DFT results

Crystal & Space group & Case & Method & Remark & Result \\
\hline
WMo8Pt3 & P2/m & neutral Pt vacancy (next to 12 Mo), 24-atom cell, from the pure elements & r²SCAN+SOC & doubtful: it includes the strain energy of another functional's geometry & energy of formation 4.15 eV \\
MgSc3Fe8 & R3m & neutral Sc vacancy (next to 12 Fe, 3 Mg and 1 Sc), 36-atom cell & r2SCAN & - & avg. 1NN radial relaxation around the defect (+ outward, − inward) -0.004 angstrom; largest atomic shift in the host crystal 0.096 angstrom \\
AlFe6Si & P4/mmm & Ge substitutional on Si, 1 of 4 replaced & PBEsol & - & ΔE_sub 0.66 eV \\
ScNbO4 & C2/c & (010) surface, 10.5 Å film & LDA & doubtful: the cells may differ in a second way, such as a distortion that only some of them made, so their differences needn't come from the stated change & electron affinity (EA) 3.51 eV \\